{"compound": "AuAg3", "space_group": "P63/mmc", "system": "(0001) surface, 9.6 Å film", "method": "WC", "remark": "doubtful", "density of states within about 0.2 eV of the Fermi level [states/eV per atom]": 0.194}
{"compound": "Al2LiNi", "space_group": "No. 225", "system": "(110) face, 4.2-Å-thick slab", "method": "PBE", "density of states within about 0.2 eV of the Fermi level [states/eV per atom]": 0.376}
{"compound": "hexagonal NbSi2", "method": "PBE", "density of states within about 0.2 eV of the Fermi level [states/eV per atom]": 0.390}
{"compound": "3C-Ag", "system": "(111) face, 4.7-Å-thick slab", "method": "r2SCAN", "remark": "doubtful", "density of states within about 0.2 eV of the Fermi level [states/eV per atom]": 0.285}
{"compound": "LaTh3Zn2", "space_group": "Fmm2", "system": "(110) surface, 9.7 Å film", "method": "r2SCAN", "density of states within about 0.2 eV of the Fermi level [states/eV per atom]": 1.108}
{"compound": "alpha-SiZr", "system": "(001) face, 7.9-Å-thick slab", "method": "PBEsol", "density of states within about 0.2 eV of the Fermi level [states/eV per atom]": 0.859}
{"compound": "N2OTi2Zr", "space_group": "No. 107", "system": "(110) face, 8.7-Å-thick slab", "method": "PBE+U", "density of states within about 0.2 eV of the Fermi level [states/eV per atom]": 0.467}
{"compound": "Ge4Si2Ta3", "space_group": "No. 21", "method": "LDA", "density of states within about 0.2 eV of the Fermi level [states/eV per atom]": 0.382}
{"compound": "ThCr2Si2-type Ir2LaSi2", "system": "(100) face, 8.3-Å-thick slab", "method": "PBE", "density of states within about 0.2 eV of the Fermi level [states/eV per atom]": 0.433}
{"compound": "MnP-type NiSi", "space_group": "No. 62", "system": "(100) face, 5.2-Å-thick slab", "method": "PBEsol", "density of states within about 0.2 eV of the Fermi level [states/eV per atom]": 0.728}
{"compound": "AgZr2", "space_group": "No. 139", "system": "(001) face, 6.1-Å-thick slab", "method": "PBE", "density of states within about 0.2 eV of the Fermi level [states/eV per atom]": 1.934}
{"compound": "K2PtCl6-type Cl6Rb2W", "system": "(111) face, 5.7-Å-thick slab", "method": "PBEsol", "density of states within about 0.2 eV of the Fermi level [states/eV per atom]": 1.293}
{"compound": "CGeSi2", "space_group": "No. 31", "system": "(100) face, 4.9-Å-thick slab", "method": "PBE+D3(BJ)", "density of states within about 0.2 eV of the Fermi level [states/eV per atom]": 0.350}
{"compound": "CGeSi", "space_group": "No. 44", "system": "(010) face, 6.8-Å-thick slab", "method": "PBE+D3(BJ)", "density of states within about 0.2 eV of the Fermi level [states/eV per atom]": 0.173}
{"compound": "Co2FeNi2", "space_group": "No. 12", "method": "RPBE", "density of states within about 0.2 eV of the Fermi level [states/eV per atom]": 1.030, "spin polarisation near the Fermi level [%]": -70.51, "largest spin moment on one atom [μB]": 2.545}
{"compound": "AuCu5", "space_group": "P2/m", "method": "PBE", "density of states within about 0.2 eV of the Fermi level [states/eV per atom]": 0.295}
{"compound": "Al5W", "space_group": "No. 182", "system": "(10-10) face, 12.6-Å-thick slab", "method": "r2SCAN", "density of states within about 0.2 eV of the Fermi level [states/eV per atom]": 0.312}
{"compound": "TiSnSSe3", "space_group": "Cm", "system": "sheet, 1 layer", "method": "optB86b-vdW", "density of states within about 0.2 eV of the Fermi level [states/eV per atom]": 0.203}
{"compound": "AuPdSn2", "space_group": "P-3m1", "method": "LDA", "density of states within about 0.2 eV of the Fermi level [states/eV per atom]": 0.381, "mean Fermi velocity [10⁵ m/s]": 8.938}
{"compound": "Si2Sr", "system": "(11-20) slab, ~10 Å thick, outermost Sr replaced by La", "method": "PBEsol", "density of states within about 0.2 eV of the Fermi level [states/eV per atom]": 0.415}
{"compound": "L12 Fe3Ga", "system": "(111) face, 4.2-Å-thick slab", "method": "r2SCAN", "density of states within about 0.2 eV of the Fermi level [states/eV per atom]": 0.785, "spin polarisation near the Fermi level [%]": -57.06, "largest spin moment on one atom [μB]": 2.885}
{"compound": "CuSnO2", "space_group": "P4mm", "system": "sheet, 2 layers", "method": "LDA+U", "remark": "doubtful", "density of states within about 0.2 eV of the Fermi level [states/eV per atom]": 0.322}
{"compound": "NaPb3", "space_group": "Pm-3m", "system": "(111) surface, 16.8 Å film", "method": "r2SCAN", "remark": "doubtful", "density of states within about 0.2 eV of the Fermi level [states/eV per atom]": 0.407}
{"compound": "C2GeSn", "space_group": "No. 160", "method": "WC", "density of states within about 0.2 eV of the Fermi level [states/eV per atom]": 0.061}